SCAN+rVV10 predicts that YTi2AlC (P4/mmm) (remark: doubtful: the cell and its end members may not have kept one structure) has an energy of mixing from Y3AlC and Ti3AlC in the Pm-3m structure of 157.7 meV/atom.